With r²SCAN, we obtain for monoclinic Ba₄CoAu [C2/m, #12] (constrained to the Ba₄PtAu lattice) a G_VRH of 4.77 GPa, a Young's modulus (Voigt–Reuss–Hill average) of 12.30 GPa, a Voigt-Reuss-Hill Poisson ratio ν_VRH of 0.289, an aggregate compressional wave velocity V_P of 1.864 km s⁻¹, a polycrystalline shear wave velocity of 1.016 km s⁻¹ and a Θ_D (elastic) of 92.72 K.
With PET-OMat-S (machine-learned potential), we obtain for monoclinic NiCu₂Sn₄ [C2/m, #12] a G_VRH of 29.85 GPa, a Young's modulus (Voigt–Reuss–Hill average) of 79.51 GPa, a Voigt-Reuss-Hill Poisson ratio ν_VRH of 0.332, an aggregate compressional wave velocity V_P of 3.835 km s⁻¹, a polycrystalline shear wave velocity of 1.923 km s⁻¹ and a Θ_D (elastic) of 238.9 K.